cristobalite-like GeSe2 (I-42d), Au on Ge's site, in the growth that favours it most, with chemical potentials relative to the elements of -0.18 eV for Au and -0.9 eV for Ge by r2SCAN+rVV10 with HSE06 band edges (remark: not checked against measurements) => charge-state -3 formation energy (E_F at the VB maximum) 6.53 eV, defect formation energy at mid-gap 1.39 eV
GaAlSb2 (P-4m2, tetragonal), C_Ga, chemically ordered alloy, growth conditions giving the lowest formation energy, Δμ(C) = 0 eV, Δμ(Ga) = -0.41 eV with respect to elemental C and Ga by r2SCAN+rVV10 with HSE06 band edges (remark: not checked against measurements) => charge-state 0 formation energy (E_F at the VB maximum) 4.16 eV, charge-state -1 formation energy (E_F at the VB maximum) 5.05 eV
MgZn3Se4 (P-43m, cubic), Sn_Zn, chemically ordered alloy, growth conditions giving the lowest formation energy, Δμ(Sn) = 0 eV, Δμ(Zn) = -0.79 eV with respect to elemental Sn and Zn by r2SCAN with HSE06 band edges (remark: not checked against measurements) => charge-state +2 formation energy (E_F at the VB maximum) -1.35 eV, charge-state +1 formation energy (E_F at the VB maximum) -0.19 eV, charge-state 0 formation energy (E_F at the VB maximum) 1.37 eV, charge-state -1 formation energy (E_F at the VB maximum) 4.58 eV, charge-state -2 formation energy (E_F at the VB maximum) 7.52 eV, defect formation energy at mid-gap 1.13 eV
Mg3CdTe4 (P-43m), interstitial Na, an ordered alloy, in the growth that favours it most, with chemical potentials relative to the elements of -1.2 eV for Na by r2SCAN+rVV10 with HSE06 band edges (remark: a lower state may be missing; not checked against measurements) => charge-state +1 formation energy (E_F at the VB maximum) -0.87 eV, defect formation energy at mid-gap 0.50 eV
BiSbTe3 (P2/m, monoclinic), Ta_Sb, chemically ordered alloy, growth conditions giving the lowest formation energy, Δμ(Ta) = -0.84 eV, Δμ(Sb) = 0 eV with respect to elemental Ta and Sb by r2SCAN+rVV10 with HSE06 band edges (remark: an unsure finite-size correction; not checked against measurements) => charge-state +2 formation energy (E_F at the VB maximum) 0.42 eV, charge-state +1 formation energy (E_F at the VB maximum) 0.85 eV, charge-state 0 formation energy (E_F at the VB maximum) 1.40 eV, defect formation energy at mid-gap 1.03 eV
zinc-blende ZnS (F-43m), C on Zn's site, in the growth that favours it most, with chemical potentials relative to the elements of 0 eV for C and -1.97 eV for Zn by r2SCAN with HSE06 band edges (remark: not checked against measurements) => charge-state +2 formation energy (E_F at the VB maximum) 2.30 eV, charge-state +1 formation energy (E_F at the VB maximum) 3.04 eV, charge-state 0 formation energy (E_F at the VB maximum) 4.94 eV, charge-state -1 formation energy (E_F at the VB maximum) 7.17 eV, charge-state -2 formation energy (E_F at the VB maximum) 10.43 eV, defect formation energy at mid-gap 4.73 eV
WO3 (P2_1/c, monoclinic), Se_O, 4e site, 2 × W at avg. 1.97 Å, most favorable growth limit for this defect, Δμ(Se) = 0 eV, Δμ(O) = -2.3 eV vs. the elements by r2SCAN with HSE06 band edges (remark: a lower state may be missing; an unsure finite-size correction; not checked against measurements) => charge-state +6 formation energy (E_F at the VB maximum) -11.71 eV
hexagonal La2O3 (P-3m1), Cu on La's site, with the pure elements as reservoirs by hybrid DFT (HSE06) (remark: a hybrid suits this metal reservoir poorly; not checked against measurements) => charge-state -1 formation energy (E_F at the VB maximum) 10.18 eV, charge-state -2 formation energy (E_F at the VB maximum) 12.65 eV
ferroelectric LiNbO3, Rh_Nb, growth conditions chosen to minimise the dopant's formation energy, chemical potentials of -0.69 eV (Rh) and -7.72 eV (Nb) referenced to the elements by r2SCAN with HSE06 band edges (remark: not checked against measurements) => charge-state +2 formation energy (E_F at the VB maximum) -1.04 eV, charge-state +1 formation energy (E_F at the VB maximum) -0.12 eV, charge-state 0 formation energy (E_F at the VB maximum) 1.84 eV, charge-state -1 formation energy (E_F at the VB maximum) 4.10 eV, charge-state -2 formation energy (E_F at the VB maximum) 6.66 eV, defect formation energy at mid-gap 1.59 eV
zinc-blende InSb (F-43m), Pt on In's site, with the pure elements as reservoirs by hybrid DFT (HSE06) (remark: an unsure finite-size correction; a hybrid suits this metal reservoir poorly; not checked against measurements) => charge-state +1 formation energy (E_F at the VB maximum) 1.05 eV
rhombohedral Sb2Te3 (R-3m), interstitial W, in the growth that favours it most, with chemical potentials relative to the elements of 0 eV for W by r2SCAN+rVV10 with HSE06 band edges (remark: an unsure finite-size correction; a lower state may be missing; not checked against measurements) => charge-state +1 formation energy (E_F at the VB maximum) 3.10 eV, charge-state 0 formation energy (E_F at the VB maximum) 2.88 eV, charge-state -1 formation energy (E_F at the VB maximum) 3.39 eV
Al8SbAs7 (F-43m, cubic), Ca_Al, ordered alloy, 16e site, 4 As neighbours at a mean 2.48 Å, most favourable growth conditions, Δμ_Ca = -2.23 eV and Δμ_Al = -0.54 eV relative to the elements by r2SCAN with HSE06 band edges + a hydrogenic model with r2SCAN's band mass (remark: not checked against measurements) => charge-state 0 formation energy (E_F at the VB maximum) 2.58 eV
PbZrO3 (Pbam), Fe on Pb's site, on the 4g site with 4 O neighbours at a mean 2.50 Å, in the growth that favours it most, with chemical potentials relative to the elements of -0.53 eV for Fe and 0 eV for Pb by r2SCAN with HSE06 band edges (remark: not checked against measurements) => charge-state +3 formation energy (E_F at the VB maximum) -1.65 eV, charge-state +2 formation energy (E_F at the VB maximum) -1.34 eV, charge-state +1 formation energy (E_F at the VB maximum) -0.40 eV, charge-state 0 formation energy (E_F at the VB maximum) 1.52 eV, charge-state -1 formation energy (E_F at the VB maximum) 4.60 eV, charge-state -2 formation energy (E_F at the VB maximum) 7.99 eV
HfZrO4 (P21), Re on Zr's site, an ordered alloy, in the growth that favours it most, with chemical potentials relative to the elements of 0 eV for Re and -6.31 eV for Zr by r2SCAN with HSE06 band edges (remark: an unsure finite-size correction; not checked against measurements) => charge-state -5 formation energy (E_F at the VB maximum) 24.71 eV
zinc-blende CdTe, Au_i, dopant-favourable growth limit, μ_Au − μ_Au(elemental) = 0 eV by r2SCAN+rVV10 with HSE06 band edges (remark: a lower state may be missing; not checked against measurements) => charge-state +1 formation energy (E_F at the VB maximum) 0.29 eV, charge-state -1 formation energy (E_F at the VB maximum) 3.54 eV, defect formation energy at mid-gap 1.08 eV
Ga7AlAs8 (F-43m, cubic), Ta_Al, chemically ordered alloy, growth conditions giving the lowest formation energy, Δμ(Ta) = -0.51 eV, Δμ(Al) = -0.49 eV with respect to elemental Ta and Al by r2SCAN with HSE06 band edges (remark: a lower state may be missing; not checked against measurements) => charge-state -2 formation energy (E_F at the VB maximum) 6.58 eV
rhombohedral LaAlO3 (R-3c, rhombohedral), N_i, dopant-favourable growth limit, μ_N − μ_N(elemental) = -1.03 eV by r2SCAN with HSE06 band edges (remark: a lower state may be missing; not checked against measurements) => charge-state +3 formation energy (E_F at the VB maximum) 2.54 eV, charge-state +2 formation energy (E_F at the VB maximum) 3.38 eV, charge-state +1 formation energy (E_F at the VB maximum) 5.12 eV, charge-state 0 formation energy (E_F at the VB maximum) 6.87 eV, charge-state -1 formation energy (E_F at the VB maximum) 9.53 eV, charge-state -2 formation energy (E_F at the VB maximum) 14.71 eV
InAl3P4 (P-43m, cubic), B_P, chemically ordered alloy, growth conditions giving the lowest formation energy, Δμ(B) = -0.25 eV, Δμ(P) = -0.76 eV with respect to elemental B and P by r2SCAN with HSE06 band edges (remark: the defect may not keep this charge in a larger cell; not checked against measurements) => charge-state +3 formation energy (E_F at the VB maximum) 3.98 eV
cubic Sc2O3 (Ia-3), Br on O's site, with the pure elements as reservoirs by hybrid DFT (HSE06) (remark: not checked against measurements) => charge-state -1 formation energy (E_F at the VB maximum) 12.56 eV
YAG (Y3Al5O12) (Ia-3d), interstitial Cl, in the growth that favours it most, with chemical potentials relative to the elements of -1.2 eV for Cl by r2SCAN with HSE06 band edges (remark: a lower state may be missing; the guest may have taken a host atom's site; not checked against measurements) => charge-state +2 formation energy (E_F at the VB maximum) 2.76 eV, charge-state 0 formation energy (E_F at the VB maximum) 6.36 eV
B4C (Cm), interstitial Cl, in the growth that favours it most, with chemical potentials relative to the elements of -1.44 eV for Cl by r2SCAN with HSE06 band edges (remark: a lower state may be missing; not checked against measurements) => charge-state +1 formation energy (E_F at the VB maximum) 6.80 eV, defect formation energy at mid-gap 8.70 eV
Zn4SeS3 (P-43m, cubic), B_Se, chemically ordered alloy, growth conditions giving the lowest formation energy, Δμ(B) = -0.04 eV, Δμ(Se) = -1.7 eV with respect to elemental B and Se by r2SCAN with HSE06 band edges (remark: an unsure finite-size correction; not checked against measurements) => charge-state +5 formation energy (E_F at the VB maximum) 1.19 eV, charge-state +4 formation energy (E_F at the VB maximum) 1.68 eV, charge-state -3 formation energy (E_F at the VB maximum) 11.24 eV
rhombohedral BaTiO3, Ir_Ba, growth conditions chosen to minimise the dopant's formation energy, chemical potentials of 0 eV (Ir) and -5.47 eV (Ba) referenced to the elements by r2SCAN with HSE06 band edges (remark: not checked against measurements) => charge-state -1 formation energy (E_F at the VB maximum) 6.33 eV, defect formation energy at mid-gap 2.85 eV
inverse spinel Zn2SnO4 (P4_122, tetragonal), Ga_Sn, growth conditions chosen to minimise the dopant's formation energy, chemical potentials of -3.76 eV (Ga) and -3.41 eV (Sn) referenced to the elements by r2SCAN with HSE06 band edges (remark: not checked against measurements) => charge-state +1 formation energy (E_F at the VB maximum) 1.29 eV, charge-state 0 formation energy (E_F at the VB maximum) 1.66 eV, charge-state -1 formation energy (E_F at the VB maximum) 2.86 eV, defect formation energy at mid-gap 1.22 eV